DFT results

cubic Ta$_2$WMo (Fm$\bar{3}$m, No. 225), neutral W-on-Mo antisite, 32-site supercell by HSE06 => electronic DOS in a window of about ±0.4 eV centered on the Fermi energy 0.651 states/eV per atom